crystal  symmetry  case  functional  remark  result
gaseous YEt2(NH2)  -  name: amidodiethylyttrium  binary-encounter-Bethe (BEB) theory on Hartree-Fock orbitals with an ωB97M-V threshold  not checked against measurements  total electron-impact ionization cross section at 50 eV 18.0 Å²; total electron-impact ionization cross section at 70 eV 18.9 Å²; total electron-impact ionization cross section at 100 eV 18.3 Å²; total electron-impact ionization cross section at 200 eV 14.3 Å²; total electron-impact ionization cross section at 500 eV 8.34 Å²; total electron-impact ionization cross section at 1000 eV 5.03 Å²
SiHCl2 adsorbed on Ru/Si-terminated CsCl-type RuSi(110) precovered with 16.5 Ru per nm²  -  0.97 nm² cell  r²SCAN+rVV10//rev-vdW-DF2  the same calculation in rev-vdW-DF2 missed its lab check on clean surfaces; the surface itself rearranges; the program warned about an electronic state; an adsorbed state may be short-lived  formation energy (against HCl(g), SiH4(g) and H2(g)) -4.29 eV; change in adsorption energy from the clean surface (positive if weaker) -1.01 eV
NiCp2 adsorbed on bare Rh(111)  -  coverage 1.01 per nm², intact  r²SCAN+rVV10  partly dissociated, with a bond stretched by over 18%  net Bader charge on the adsorbate -0.29 e; magnitude of the adsorbate's Hirshfeld spin moment 0.85 μB
antipolar o-ZrO₂ (Pbca) with 12.5% La cation substitution compensated by 3.12% vacancies on the O sublattice  -  clamped to the polar phase's (111) plane at 0% biaxial strain, in its own lowest orientation, one quasi-random Zr28La4O62 cell  r²SCAN+rVV10  -  mean Bader charge of La 2.15 e; mean Bader charge of Zr 2.68 e; mean Bader charge of O -1.35 e
bare monoclinic HfO2(-111)  -  band of the Si-O stretch of O bonded to two Hf and Si (mixed with the skeletal bend at Si bonded to three C and O; one mode per cell) at the reacting site after the step SiMe3Cl → SiMe3* + Cl*, 1.3 nm² cell  rev-vdW-DF2  the product may have lower forms  mean length of the stretching bonds 1.692 Å
reaction AlH(CH3)2* → AlH(CH3)* + CH3* on Al-terminated RuAl(100) precovered with 2.5 acac per nm²  -  1.61 nm² cell, acac: acetylacetonate  harmonic transition-state theory on optB88-vdW//rev-vdW-DF2  the same calculation in rev-vdW-DF2 missed its lab check on clean surfaces' barriers; the layer rearranges into a higher form than its reference, and a lower one may exist  log10 of the forward rate constant in s⁻¹ (200 °C) 1.1; log10 of the forward rate constant in s⁻¹ (300 °C) 3.1; log10 of the forward rate constant in s⁻¹ (400 °C) 4.6; log10 of the backward rate constant in s⁻¹ (300 °C, per site at unit coverages) -4.7; log10 of the reaction probability per collision from the gas (300 °C, if the layer doesn't block it) -2.5
a-InGaZnO (In:Ga:Zn = 2:1:3)  -  O atom (bonded to 1 In, 1 Ga and 2 Zn at 1.93 to 2.30 Å), defect-free, quenched sample 5  r²SCAN with semicore states  such values missed their lab check; a learned potential made the glass  quadrupole coupling C_Q of ¹⁷O -1.96 MHz
amorphous In-Ga-Zn oxide (In:Ga:Zn = 1:3:2)  -  Ga atom (bonded to 5 O; 2.50 Å from the defect) at interstitial H (charge +1; as a hydroxyl; nearest metals Ga at 2.4 Å, Ga at 2.5 Å, Ga at 2.5 Å, Zn at 2.6 Å and In at 3.1 Å)  LAK on r²SCAN geometries  such values missed their lab check; a learned potential made the glass  quadrupole coupling C_Q of ⁷¹Ga 26.0 MHz
the aqueous equilibrium [Pt(CH3N5)(OH)(H2O)2]⁺ ⇌ [Pt(CH2N5)(OH)(H2O)2] + H⁺  -  ligand, in any protonation state: 5-aminotetrazolate  PBE0-D3(BJ)/SMD//B3LYP-D4 with 12 explicit outer waters  the same calculation in ωB97M-V/SMD missed its lab check; the method's mean absolute error on like measurements is 2.2 log units  pKa at 25 °C 2.8
amorphous indium-zinc oxide (1:3 In:Zn)  -  O atom (neighbours Zn at 1.95 Å (which has 4 O), Zn at 1.97 Å (4 O), Zn at 2.14 Å (4 O), In at 2.19 Å (5 O); 2.58 Å from the defect) at interstitial H (charge -1; as H on metal; nearest metals Zn at 1.7 Å, Zn at 1.8 Å, Zn at 2.4 Å, Zn at 3.0 Å and Zn at 3.3 Å)  r2SCAN  not checked against measurements; a learned potential made the glass; it may ionize in a larger cell; usually not the lowest form at this charge; without the cell's charged background, about 0.2 eV higher per unit of positive charge; with the core hole its sign may differ  initial-state O 1s binding-energy shift (relative to its element's mean in the defect-free film) -0.56 eV; initial-state O 1s binding-energy shift (relative to the same atom without the defect) -0.45 eV
monoclinic zirconia  P2₁/c, monoclinic  Hᵢ-Al_Zr complex, charge -1, spin 1/2, about C1 symmetry, nucleus: Zr with 7 O at 2.05 to 2.30 Å, 5.79 Å from the atom with the most spin  r²SCAN on HSE06 geometries  hardly checked against measurements for such a metal; this charge is never the stable one; the orbital term is left out, and may be large; the isotropic part lacks core polarization; in a test radical the isotropic part was over 25% off the all-electron value  axial ⁹¹Zr hyperfine coupling b (A∥ = a + 2b) 0.44 MHz
amorphous indium-gallium oxide (2:1 In:Ga)  -  O atom (of a hydroxyl; neighbours In at 2.17 Å (which has 6 O), In at 2.20 Å (6 O), In at 2.44 Å (6 O); H at 1.020 Å; 1.02 Å from the defect) at interstitial H (charge +1; as a hydroxyl; nearest metals In at 2.5 Å, In at 2.6 Å, In at 2.8 Å, Ga at 2.8 Å and In at 3.1 Å), 1 eV broadening, energy scale calibrated to ZnO's measured peak  r²SCAN with a full core hole  such values missed their lab check; a learned potential made the glass  onset of the O K-edge absorption (where the cross-section reaches 0.25 Mb) 533.08 eV; centroid of the O K-edge absorption (over 528 to 548 eV) 539.21 eV; peak energy of the O K-edge absorption (1st of 2 peaks) 534.7 eV; peak energy of the O K-edge absorption (2nd of 2 peaks) 539.8 eV